Relaxed structures from a DFT study of interstitial Cu at the perfect basal screw dislocation in GaN (P63mc)

They can include metastable forms and reference structures, such as a clean host or a free molecule. Learned potentials proposed many of the starting structures, and made any amorphous part.

The defect in the perfect supercell (CuGa288N288, charge -1), relaxed in r2SCAN:
577
Lattice="16.5425 -15.5511 0 16.5425 15.5511 0 0 0 12.7345" pbc="T T T"
N 20.224 -10.989 0
Ga 18.382 -10.357 -0.001
N 12.863 -8.397 0
N 18.381 -8.405 -0.001
N 23.892 -8.418 0
Ga 14.705 -7.767 0
Ga 20.219 -7.772 -0.001
N 9.201 -5.826 0
N 14.706 -5.815 0
N 20.219 -5.82 0
N 25.73 -5.828 0
Ga 12.869 -5.18 -0.001
Ga 18.382 -5.182 0.001
Ga 23.892 -5.188 0
N 7.357 -3.238 -0.001
N 12.867 -3.228 0
N 18.38 -3.229 0
N 23.891 -3.235 0
Ga 9.195 -2.594 0
Ga 14.705 -2.592 0
Ga 20.218 -2.596 0
Ga 25.726 -2.597 -0.001
N 3.664 -0.651 -0.001
N 9.186 -0.642 0.001
N 14.703 -0.639 0.001
N 20.218 -0.642 0.001
N 25.73 -0.644 -0.001
N 31.221 -0.612 0.008
Ga 7.349 -0.004 0.001
Ga 12.864 -0.004 0
Ga 18.38 -0.006 0.001
Ga 23.891 -0.008 -0.001
N 7.348 1.949 0
N 12.864 1.949 0
N 18.38 1.948 0.001
N 23.897 1.944 -0.001
Ga 9.186 2.586 0
Ga 14.701 2.583 0.002
Ga 25.732 2.589 -0.001
N 9.187 4.539 0
N 14.702 4.541 0.004
N 25.738 4.541 -0.001
Ga 7.349 5.18 0
Ga 12.857 5.167 0
Ga 18.384 5.169 -0.001
N 12.857 7.121 0
Ga 9.186 7.769 0
N 15.57 -13.42 1.592
Ga 17.474 -12.944 1.592
N 11.949 -10.995 1.592
N 17.463 -10.985 1.592
Ga 15.623 -10.354 1.592
Ga 21.141 -10.356 1.592
N 10.112 -8.414 1.592
N 15.623 -8.401 1.592
N 21.138 -8.407 1.592
Ga 11.947 -7.765 1.592
Ga 17.463 -7.769 1.592
Ga 22.976 -7.776 1.592
N 6.454 -5.837 1.592
N 11.951 -5.815 1.592
N 17.463 -5.817 1.592
N 22.976 -5.824 1.592
Ga 10.115 -5.183 1.592
Ga 15.625 -5.18 1.592
Ga 21.137 -5.185 1.592
Ga 26.644 -5.19 1.592
N 4.6 -3.254 1.592
N 10.111 -3.232 1.592
N 15.624 -3.228 1.592
N 21.136 -3.233 1.592
N 26.644 -3.236 1.592
Ga 6.444 -2.599 1.592
Ga 11.949 -2.593 1.592
Ga 17.462 -2.593 1.592
Ga 22.973 -2.597 1.592
Ga 28.473 -2.589 1.592
N 6.424 -0.647 1.592
N 11.945 -0.64 1.592
N 17.46 -0.64 1.592
N 22.974 -0.644 1.592
N 28.479 -0.636 1.592
N 0.88 -0.244 1.591
Ga 4.586 -0.002 1.592
Ga 10.106 -0.004 1.592
Ga 15.622 -0.004 1.592
Ga 21.137 -0.007 1.592
Ga 26.639 0 1.592
Ga 32.03 0.26 1.593
N 10.105 1.948 1.592
N 21.139 1.947 1.592
N 4.589 1.952 1.592
N 15.623 1.95 1.592
N 26.65 1.952 1.592
Ga 6.429 2.589 1.592
Ga 11.942 2.582 1.592
Ga 17.461 2.583 1.592
Ga 22.98 2.577 1.592
Ga 28.482 2.606 1.592
N 6.432 4.542 1.592
N 11.941 4.535 1.592
N 17.463 4.544 1.592
N 22.987 4.529 1.592
Ga 21.151 5.149 1.592
Ga 10.103 5.176 1.592
Ga 15.625 5.176 1.592
Ga 26.651 5.185 1.592
N 10.105 7.13 1.592
N 21.162 7.098 1.592
N 15.634 7.152 1.592
Ga 11.94 7.763 1.592
Ga 17.477 7.756 1.592
Ga 22.996 7.759 1.592
N 11.944 9.72 1.592
N 17.503 9.83 1.592
Ga 15.543 10.244 1.592
Ga 21.166 10.341 1.592
Ga 17.715 11.993 1.593
N 15.52 12.195 1.591
Cu 16.509 13.763 1.583
N 18.392 -13.542 3.207
Ga 14.672 -12.887 3.22
N 14.695 -10.955 3.198
N 20.224 -10.989 3.184
Ga 18.382 -10.357 3.185
Ga 12.855 -10.343 3.187
N 12.863 -8.397 3.184
N 18.381 -8.405 3.185
N 23.892 -8.418 3.184
Ga 9.198 -7.779 3.186
Ga 14.705 -7.767 3.184
Ga 20.219 -7.772 3.185
N 9.201 -5.826 3.185
N 14.706 -5.815 3.184
N 20.219 -5.82 3.184
N 25.73 -5.828 3.184
Ga 7.367 -5.191 3.186
Ga 12.869 -5.18 3.185
Ga 18.382 -5.182 3.184
Ga 23.892 -5.188 3.184
N 7.357 -3.238 3.185
N 12.867 -3.228 3.184
N 18.38 -3.229 3.183
N 23.891 -3.235 3.184
N 29.382 -3.238 3.191
Ga 3.718 -2.601 3.199
Ga 9.195 -2.594 3.184
Ga 14.705 -2.592 3.184
Ga 20.218 -2.596 3.184
Ga 25.726 -2.597 3.185
N 3.664 -0.652 3.185
N 9.187 -0.643 3.184
N 14.703 -0.639 3.184
N 20.218 -0.642 3.184
N 25.73 -0.644 3.186
N 31.22 -0.611 3.177
Ga 7.349 -0.004 3.183
Ga 12.864 -0.004 3.184
Ga 18.38 -0.006 3.184
Ga 23.891 -0.008 3.185
Ga 29.375 0.015 3.193
Ga 1.844 0.055 3.201
N 7.348 1.949 3.183
N 12.864 1.949 3.184
N 18.38 1.948 3.183
N 23.897 1.944 3.185
N 29.397 1.967 3.188
Ga 3.685 2.614 3.188
Ga 9.186 2.586 3.184
Ga 14.701 2.583 3.182
Ga 20.219 2.579 3.185
Ga 25.732 2.589 3.185
N 9.187 4.539 3.184
N 14.702 4.541 3.18
N 20.221 4.536 3.187
N 25.738 4.541 3.185
Ga 7.349 5.18 3.184
Ga 12.857 5.167 3.184
Ga 18.384 5.169 3.185
Ga 23.901 5.172 3.185
N 12.857 7.121 3.184
N 18.39 7.144 3.186
N 23.904 7.126 3.186
Ga 14.691 7.737 3.201
Ga 20.262 7.714 3.189
Ga 9.186 7.769 3.184
N 14.686 9.691 3.207
N 20.294 9.659 3.197
Ga 12.844 10.355 3.191
Ga 14.655 12.951 3.225
Ga 18.48 10.195 3.338
N 18.486 12.159 3.298
N 15.621 -13.585 4.771
Ga 17.46 -12.931 4.785
N 11.946 -11.001 4.779
N 17.457 -10.984 4.781
Ga 21.139 -10.362 4.779
Ga 15.624 -10.34 4.787
N 10.114 -8.416 4.777
N 15.625 -8.394 4.779
N 21.137 -8.411 4.777
Ga 11.949 -7.769 4.779
Ga 17.465 -7.767 4.777
Ga 22.975 -7.778 4.776
N 6.459 -5.837 4.783
N 11.952 -5.818 4.777
N 17.464 -5.816 4.776
N 22.975 -5.825 4.776
Ga 10.116 -5.184 4.777
Ga 15.626 -5.181 4.776
Ga 21.137 -5.185 4.776
Ga 26.642 -5.191 4.779
N 4.621 -3.245 4.788
N 10.111 -3.232 4.776
N 15.624 -3.229 4.775
N 21.136 -3.233 4.775
N 26.641 -3.238 4.779
Ga 6.452 -2.595 4.782
Ga 11.949 -2.593 4.775
Ga 17.461 -2.594 4.775
Ga 22.973 -2.598 4.776
Ga 28.47 -2.593 4.788
N 0.917 -0.651 4.765
N 6.432 -0.644 4.776
N 11.945 -0.641 4.775
N 17.46 -0.641 4.775
N 22.975 -0.645 4.777
N 28.478 -0.641 4.783
Ga 4.594 -0.003 4.776
Ga 10.106 -0.004 4.775
Ga 15.622 -0.004 4.775
Ga 21.137 -0.009 4.776
Ga 26.64 -0.002 4.78
Ga 32.164 0.012 4.772
N 4.595 1.95 4.776
N 10.105 1.948 4.775
N 21.139 1.944 4.775
N 26.647 1.95 4.778
N 15.622 1.95 4.775
Ga 6.433 2.589 4.777
Ga 11.943 2.583 4.776
Ga 17.461 2.58 4.775
Ga 22.979 2.579 4.776
Ga 28.479 2.599 4.783
N 6.431 4.542 4.777
N 11.943 4.537 4.777
N 17.463 4.538 4.775
N 22.984 4.531 4.777
Ga 10.104 5.176 4.776
Ga 15.618 5.156 4.78
Ga 21.148 5.157 4.784
Ga 26.652 5.183 4.778
N 10.104 7.129 4.776
N 15.615 7.108 4.784
N 21.155 7.108 4.79
Ga 17.451 7.716 4.803
Ga 11.939 7.763 4.779
Ga 22.992 7.76 4.781
N 11.939 9.719 4.781
N 17.442 9.665 4.83
Ga 15.617 10.348 4.785
Ga 21.178 10.354 4.795
N 15.625 12.306 4.773
Ga 17.465 12.948 4.769
N 18.375 -13.601 6.367
Ga 14.703 -12.953 6.371
N 14.705 -11.001 6.37
N 20.217 -11.008 6.367
Ga 12.867 -10.363 6.369
Ga 18.382 -10.358 6.371
N 12.87 -8.411 6.367
N 18.382 -8.408 6.369
N 23.892 -8.419 6.368
Ga 9.199 -7.78 6.37
Ga 14.706 -7.766 6.37
Ga 20.219 -7.773 6.369
N 9.202 -5.827 6.37
N 14.707 -5.816 6.369
N 20.219 -5.822 6.368
N 25.728 -5.829 6.369
Ga 7.37 -5.19 6.374
Ga 12.871 -5.18 6.368
Ga 18.381 -5.182 6.368
Ga 23.89 -5.189 6.369
N 7.363 -3.237 6.372
N 12.868 -3.229 6.367
N 18.38 -3.23 6.367
N 23.891 -3.237 6.369
N 29.409 -3.236 6.367
Ga 3.68 -2.6 6.368
Ga 9.198 -2.594 6.37
Ga 14.706 -2.593 6.367
Ga 20.217 -2.596 6.367
Ga 25.725 -2.597 6.371
N 3.672 -0.647 6.366
N 9.188 -0.642 6.368
N 14.703 -0.64 6.366
N 20.217 -0.644 6.367
N 25.729 -0.645 6.371
N 31.248 -0.641 6.363
Ga 1.835 -0.004 6.365
Ga 7.351 -0.003 6.369
Ga 12.864 -0.005 6.367
Ga 18.379 -0.009 6.367
Ga 23.891 -0.008 6.369
Ga 29.407 0.001 6.369
N 7.35 1.949 6.368
N 12.862 1.947 6.367
N 18.38 1.945 6.367
N 23.895 1.945 6.369
N 29.409 1.953 6.367
Ga 3.673 2.59 6.367
Ga 9.187 2.587 6.368
Ga 14.7 2.578 6.369
Ga 20.22 2.574 6.369
Ga 25.731 2.587 6.37
N 9.187 4.539 6.368
N 14.699 4.531 6.37
N 20.223 4.526 6.371
N 25.736 4.539 6.369
Ga 7.349 5.179 6.368
Ga 12.861 5.172 6.369
Ga 18.387 5.156 6.374
Ga 23.9 5.173 6.37
N 12.862 7.127 6.368
N 18.391 7.107 6.377
N 23.905 7.126 6.371
Ga 9.185 7.768 6.368
Ga 14.697 7.76 6.373
Ga 20.227 7.756 6.37
N 14.698 9.716 6.37
N 20.224 9.713 6.367
Ga 12.86 10.36 6.37
Ga 18.387 10.356 6.392
N 18.379 12.309 6.368
Ga 14.703 12.957 6.373
N 15.622 -13.599 7.959
Ga 17.462 -12.958 7.959
N 11.95 -11.007 7.959
N 17.462 -11.005 7.959
Ga 15.625 -10.362 7.959
Ga 21.136 -10.37 7.959
N 10.117 -8.418 7.959
N 15.625 -8.409 7.959
N 21.136 -8.417 7.959
Ga 11.952 -7.774 7.959
Ga 17.462 -7.769 7.959
Ga 22.973 -7.78 7.959
N 6.441 -5.832 7.959
N 11.955 -5.822 7.959
N 17.462 -5.818 7.959
N 22.973 -5.827 7.959
Ga 10.121 -5.185 7.959
Ga 15.626 -5.179 7.959
Ga 21.136 -5.186 7.959
Ga 26.646 -5.19 7.959
N 4.597 -3.242 7.959
N 10.116 -3.233 7.959
N 15.624 -3.227 7.959
N 21.135 -3.234 7.959
N 26.651 -3.236 7.959
Ga 6.437 -2.597 7.959
Ga 11.952 -2.592 7.959
Ga 17.462 -2.594 7.959
Ga 22.971 -2.598 7.959
Ga 28.487 -2.595 7.959
N 0.916 -0.644 7.959
N 6.43 -0.645 7.959
N 11.946 -0.641 7.959
N 17.46 -0.642 7.959
N 22.973 -0.646 7.959
N 28.491 -0.643 7.959
Ga 4.592 -0.005 7.959
Ga 10.108 -0.003 7.959
Ga 15.621 -0.009 7.959
Ga 21.136 -0.011 7.959
Ga 26.65 -0.004 7.959
Ga 32.165 0 7.959
N 4.59 1.948 7.959
N 10.106 1.949 7.959
N 15.621 1.943 7.959
N 21.139 1.941 7.959
N 26.653 1.948 7.959
Ga 6.429 2.588 7.959
Ga 11.944 2.584 7.959
Ga 17.459 2.574 7.959
Ga 22.976 2.581 7.959
Ga 28.489 2.592 7.959
N 6.43 4.54 7.959
N 11.943 4.537 7.959
N 17.458 4.527 7.959
N 22.98 4.534 7.959
Ga 10.105 5.176 7.959
Ga 15.621 5.167 7.959
Ga 21.144 5.169 7.959
Ga 26.656 5.181 7.959
N 10.105 7.13 7.959
N 15.624 7.123 7.959
N 21.146 7.123 7.959
Ga 11.94 7.767 7.959
Ga 17.463 7.753 7.959
Ga 22.984 7.765 7.959
N 11.943 9.721 7.959
N 17.457 9.709 7.96
Ga 15.62 10.356 7.959
Ga 21.149 10.357 7.959
N 15.625 12.311 7.959
Ga 17.463 12.956 7.959
Ga 14.703 -12.953 9.548
N 14.705 -11.001 9.549
Ga 12.867 -10.363 9.549
Ga 18.382 -10.358 9.548
N 18.382 -8.408 9.549
Ga 9.199 -7.78 9.549
Ga 14.706 -7.766 9.548
Ga 20.219 -7.773 9.55
N 9.202 -5.827 9.549
N 25.728 -5.829 9.549
Ga 7.37 -5.19 9.545
N 7.363 -3.237 9.546
N 23.89 -3.237 9.55
Ga 9.198 -2.594 9.548
Ga 25.725 -2.597 9.547
N 25.729 -0.645 9.548
Ga 7.351 -0.003 9.55
Ga 23.891 -0.008 9.549
N 7.35 1.949 9.55
N 23.895 1.945 9.549
Ga 14.7 2.578 9.549
Ga 20.22 2.574 9.549
Ga 25.731 2.587 9.548
N 14.699 4.531 9.548
N 20.223 4.526 9.547
N 25.736 4.539 9.55
Ga 18.387 5.156 9.545
Ga 23.9 5.173 9.549
N 12.862 7.127 9.55
N 18.391 7.107 9.541
N 23.905 7.126 9.547
Ga 14.697 7.76 9.545
Ga 20.227 7.756 9.548
N 14.698 9.716 9.548
Ga 12.86 10.36 9.549
Ga 18.387 10.356 9.527
Ga 14.703 12.957 9.545
N 18.375 -13.601 9.551
N 20.217 -11.007 9.552
N 12.87 -8.411 9.551
N 23.892 -8.419 9.55
N 14.707 -5.816 9.55
N 20.219 -5.822 9.551
Ga 12.871 -5.18 9.55
Ga 18.381 -5.182 9.551
Ga 23.89 -5.189 9.55
N 12.868 -3.229 9.551
N 18.38 -3.23 9.551
N 29.409 -3.236 9.551
Ga 3.68 -2.6 9.55
Ga 14.706 -2.593 9.552
Ga 20.217 -2.597 9.551
N 3.672 -0.647 9.553
N 9.189 -0.642 9.551
N 14.703 -0.64 9.552
N 20.217 -0.644 9.552
N 31.248 -0.641 9.556
Ga 1.835 -0.004 9.553
Ga 12.864 -0.005 9.551
Ga 18.379 -0.009 9.552
Ga 29.407 0.001 9.55
N 12.862 1.947 9.551
N 18.38 1.945 9.552
N 29.409 1.953 9.551
Ga 3.673 2.59 9.551
Ga 9.187 2.587 9.55
N 9.187 4.539 9.551
Ga 7.349 5.179 9.55
Ga 12.861 5.172 9.55
Ga 9.185 7.768 9.55
N 20.224 9.713 9.552
N 18.379 12.309 9.55
N 15.621 -13.585 11.147
Ga 17.46 -12.931 11.133
N 11.946 -11.001 11.14
N 17.457 -10.984 11.138
Ga 21.139 -10.362 11.14
Ga 15.624 -10.34 11.132
N 10.114 -8.416 11.141
N 15.625 -8.394 11.139
N 21.137 -8.411 11.141
Ga 11.949 -7.769 11.139
Ga 17.465 -7.767 11.142
Ga 22.975 -7.778 11.142
N 6.459 -5.837 11.136
N 11.952 -5.818 11.141
N 17.464 -5.816 11.143
N 22.975 -5.825 11.143
Ga 10.116 -5.184 11.142
Ga 15.626 -5.181 11.143
Ga 21.137 -5.185 11.143
Ga 26.642 -5.191 11.14
N 4.621 -3.245 11.13
N 10.111 -3.232 11.142
N 15.624 -3.229 11.143
N 21.136 -3.233 11.143
N 26.641 -3.238 11.139
Ga 6.452 -2.595 11.136
Ga 11.949 -2.593 11.143
Ga 17.461 -2.594 11.143
Ga 22.973 -2.598 11.142
Ga 28.469 -2.593 11.13
N 6.432 -0.644 11.143
N 11.945 -0.641 11.143
N 17.46 -0.641 11.144
N 22.975 -0.645 11.142
N 28.478 -0.641 11.136
Ga 4.594 -0.003 11.142
Ga 10.106 -0.004 11.143
Ga 15.622 -0.004 11.143
Ga 21.137 -0.009 11.143
Ga 26.64 -0.002 11.139
Ga 32.164 0.012 11.147
N 4.595 1.95 11.142
N 10.105 1.948 11.143
N 21.139 1.944 11.143
N 15.622 1.95 11.143
N 26.648 1.95 11.14
Ga 6.433 2.589 11.141
Ga 11.943 2.583 11.142
Ga 17.461 2.58 11.143
Ga 22.979 2.579 11.142
Ga 28.479 2.599 11.136
N 6.431 4.542 11.142
N 11.943 4.537 11.142
N 17.463 4.538 11.144
N 22.984 4.531 11.142
Ga 10.104 5.176 11.142
Ga 15.618 5.156 11.138
Ga 21.148 5.157 11.134
Ga 26.652 5.183 11.14
N 10.104 7.129 11.142
N 15.615 7.108 11.134
N 21.155 7.108 11.128
Ga 17.451 7.716 11.115
Ga 11.939 7.763 11.139
Ga 22.992 7.76 11.137
N 11.939 9.718 11.138
N 17.442 9.665 11.089
Ga 15.617 10.348 11.133
Ga 21.178 10.354 11.123
N 15.624 12.306 11.145
Ga 17.465 12.947 11.149
N 0.917 -0.651 11.154
Ga 18.479 10.195 12.581
N 18.485 12.159 12.621
N 18.392 -13.542 12.711
Ga 14.672 -12.887 12.699
N 14.695 -10.955 12.72
Ga 12.855 -10.343 12.731
Ga 9.198 -7.779 12.733
Ga 7.367 -5.191 12.732
N 29.381 -3.239 12.726
Ga 3.717 -2.601 12.72
Ga 29.375 0.015 12.726
Ga 1.845 0.056 12.717
N 29.397 1.967 12.731
Ga 3.685 2.614 12.73
Ga 20.219 2.579 12.733
N 20.221 4.535 12.732
Ga 23.901 5.172 12.733
N 18.39 7.144 12.732
N 23.904 7.126 12.732
Ga 14.691 7.737 12.717
Ga 20.262 7.714 12.729
N 14.686 9.691 12.711
N 20.293 9.659 12.722
Ga 12.844 10.354 12.727
Ga 14.653 12.95 12.691
